First-principles data

cryolite-type MnNa3F6 by HSE06 → size of the largest magnetic moment inside any manganese atomic sphere 3.29 Bohr magnetons
orthorhombic VNb2CeO8 (space group Cmmm) by HSE06 → size of the largest magnetic moment inside any vanadium atomic sphere 1.50 Bohr magnetons, size of the largest magnetic moment inside any cerium atomic sphere 0.92 Bohr magnetons
triclinic Fe22Ca2O33 (space group P1) by HSE06 → size of the largest magnetic moment inside any iron atomic sphere 3.99 Bohr magnetons, size of the largest magnetic moment inside any oxygen atomic sphere 0.36 Bohr magnetons
RaPdCl5 (space group Immm) by HSE06 → size of the largest magnetic moment inside any palladium atomic sphere 0.44 Bohr magnetons